Simulation summary

ordered Hf₀.₅Zr₀.₅O₂ in Pc, monoclinic, C–La complex (CO–LaHf), polar orthorhombic polymorph, (001) planes occupied alternately by hafnium and zirconium, net charge 0, electron spin 1/2, at the oxygen position averaging 2.19 Å from 2 Hf and 2 Zr, symmetry close to C1; DD-PBE0 on HSE06 geometries (remark: this charge is never the stable one); summed spin population Σρ(C): 0.59 electrons; summed spin population Σρ(Hf): 0.03 electrons; summed spin population Σρ(La): 0.02 electrons; summed spin population Σρ(O): 0.28 electrons; summed spin population Σρ(Zr): 0.09 electrons
4H-CSi in P6₃mc, hexagonal, Ti–H complex (Ti_Si–Hᵢ), 4H, k site of the Si sublattice, charge state 0 with S = 1/2, near-Cs symmetry; PBEsol on HSE06 geometries (remark: this charge is never the stable one); summed spin population Σρ(C): 0.16 electrons; summed spin population Σρ(H): 0.05 electrons; summed spin population Σρ(Si): 0.17 electrons; summed spin population Σρ(Ti): 0.62 electrons
monoclinic HfO2 in P21/c, C on O's site next to Ti on Hf's site, charge +1, spin 1/2, on the O site with 3 Hf at a mean 2.08 Å, about C1 symmetry; r²SCAN on HSE06 geometries (remark: this charge is never the stable one); summed spin population Σρ(C): 0.60 electrons; summed spin population Σρ(Hf): 0.05 electrons; summed spin population Σρ(O): 0.25 electrons; summed spin population Σρ(Ti): 0.10 electrons